{"formula": "tetragonal YC2", "sg": "I4/mmm", "case": "(100) surface, 3.6 Å film", "xc": "LDA", "remark": "doubtful", "density of states within about 0.2 eV of the Fermi energy [states/eV per atom]": 0.342}
{"formula": "TaSSe", "sg": "No. 186", "xc": "LDA", "density of states within about 0.2 eV of the Fermi energy [states/eV per atom]": 0.810}